Simulation summary

1. 4H-silicon carbide (P63mc, hexagonal), Sc_Si-O_i, 4H polytype, charge +1, C1 but nearly Cs symmetry: RPBE at r2SCAN's lattice (remark: the ground state's spin is unsure) d(O–C) at the defect 1.377 Å